Simulation summary

* RhRuVMg [F4̄3m]: r²SCAN Mg–Rh nearest-neighbor distance 2.62 angstrom, V–Ru nearest-neighbor distance 2.62 angstrom
* BaNi3Ge2 [P63/mmc]: HSE calculated band gap 0.00 eV
* Y2MnB6 [Pbam]: r²SCAN cell volume per atom 10.5 Å³ per atom
* YScNiIr [F-43m]: r²SCAN N_4d(EF) of Y in states/(eV·Y atom) 0.39, N_3d(EF) of Sc in states/(eV·Sc atom) 0.38, N_3d(EF) of Ni in states/(eV·Ni atom) 0.53, N_5d(EF) of Ir in states/(eV·Ir atom) 0.28
* CuPt₂Ge [P4/mmm]: r²SCAN mean interband ε″ (800–2500 nm) 16
* RhPd₂Te₆ [C2/m]: r²SCAN+rVV10 unscreened free-electron (Drude) plasma energy 3.12 eV, lowest unscreened intraband plasma energy over electric-field directions 2.81 eV, energy of the lowest plasmon mode 18.10 eV, localised surface plasmon Q factor (−ε1/ε2) for 633 nm light 0.17, fraction of incident sunlight absorbed by an opaque specimen 39 %, daylight transmission at 10 nm thickness 21 %
* Zn₅Rh₆Y [Immm]: r²SCAN principal EFG component Vzz at the Y site 0.72 ×10²¹ V/m², Y-site field-gradient asymmetry parameter 0.23
* La2Ir4SbAs3 [P-4m2]: r²SCAN bulk modulus K 156 GPa
* Pt₈Ca₃Sr [R3m]: r²SCAN heat of formation -1.00 eV/atom
* CuPd₃Sr₂Sb₄ [P4̄m2]: r²SCAN principal EFG component Vzz at the Sr site 1.58 ×10²¹ V/m², Sr-site field-gradient asymmetry parameter 0.56, magnitude of CQ(Sr) 11.6 MHz, highest ν_NQR(Sr) 1.89 MHz, principal EFG component Vzz at the Cu site -0.37 ×10²¹ V/m², Cu-site field-gradient asymmetry parameter 0.00
* IrLa₄AsSe₂ [P2/m]: r²SCAN+rVV10 average atomic basin volume of lanthanum from Bader analysis 22.8 Å3, average atomic basin volume of iridium from Bader analysis 34.0 Å3, average atomic basin volume of arsenic from Bader analysis 34.1 Å3, average atomic basin volume of selenium from Bader analysis 34.3 Å3
* InPdRhMn [I4̄m2]: r²SCAN cell volume per atom 15.6 Å³ per atom
* Nb₃Ta₂C₄ [C2/m]: r²SCAN unscreened free-electron (Drude) plasma energy 3.91 eV, lowest unscreened intraband plasma energy over electric-field directions 3.38 eV, energy of the lowest plasmon mode 23.23 eV, fraction of incident sunlight absorbed by an opaque specimen 42 %, daylight transmission at 10 nm thickness 22 %, hyperbolic bandwidth 0.00 eV
* VLiSi₂O₆ [C2/c]: r²SCAN+U ∂Eg/∂p 4.7 meV/GPa, calculated bandgap volume deformation potential αV -0.62 eV, calculated slope of the minimum direct gap vs. ln(V/V0) -0.53 eV, normalized volume derivative of the magnetic moment, (V/M)(dM/dV) 0.18, B 131 GPa
* Ag2SnGeBr6 [R3]: r²SCAN+rVV10 silver 4d occupation number per atom 9.9, normalized first moment of the occupied Ag 4d projected density of states about the VBM -2.42 eV, tin 5s occupation number per atom 1.9, normalized first moment of the occupied Sn 5s projected density of states about the VBM -5.26 eV, tin 5p occupation number per atom 1.5, germanium 4s occupation number per atom 1.9
* AuPd₇Se₂ [I4/mmm]: r²SCAN density of states at the Fermi energy 0.76 per eV per atom
* Mn₂SrCs₃F₉ [P3̄m1]: r²SCAN+U principal EFG component Vzz at the Sr site -1.37 ×10²¹ V/m², Sr-site field-gradient asymmetry parameter 0.00, magnitude of CQ(Sr) 10.1 MHz, highest ν_NQR(Sr) 1.69 MHz, principal EFG component Vzz at the Mn site 0.21 ×10²¹ V/m², Mn-site field-gradient asymmetry parameter 0.00
* ZnAuAgSc [F4̄3m]: r²SCAN heat of formation -0.45 eV/atom
* C₂₄H₂₀N₆O₂ [P1̄]: r²SCAN+rVV10 cell volume per atom 9.0 Å³ per atom
* TmO(OH) [P21/m]: r²SCAN shifted to the HSE06 gap RI (λ = 589 nm, ⊥ ab plane) 1.81, nb(589 nm) 1.86, index of refraction along a at a wavelength of 589 nm 1.86
* AgBa₂TeO₆ [I4/m]: r²SCAN ∂Eg/∂p -11.8 meV/GPa, calculated bandgap volume deformation potential αV 1.24 eV, normalized volume derivative of the magnetic moment, (V/M)(dM/dV) 0.46, B 105 GPa
* LaTlGeS₄ [P2₁/m]: HSE calculated minimum direct band gap 3.05 eV, calculated E_gap with SO coupling 2.84 eV, calculated lowest direct energy gap with spin–orbit effects 2.99 eV
* PdSrLi [P4/nmm]: r²SCAN plasma frequency ωp 3.85 eV, Fermi-surface rms average of vF 5.98 ×10⁵ m/s, ρ0 × λ 20.7 ×10⁻¹⁶ Ω m², minimum plasma frequency 3.82 eV, Drude plasma energy (maximum over directions) 3.87 eV, ρλ along the most favorable axis 19.6 ×10⁻¹⁶ Ω m²
* PtMn₃Te₈ [R3̄m]: r²SCAN+rVV10 tellurium 5p occupation number per atom 4.3, band center ε_5p − EF of occupied Te states -2.99 eV